We ran ωB97X-D3(BJ) on the gas-phase silylation NiCp2 + SiH4 → Ni(SiH3)Cp + CpH and found that its Ni-Si distance (new bond in the first product) is 2.32 Å, its Ni-Si Mayer bond order (new bond in the first product) is 0.95, its Hirshfeld charge on the Ni in the first product is 0.20 e, its H-C distance (new bond in the second product) is 1.11 Å and its H-C Mayer bond order (new bond in the second product) is 0.92.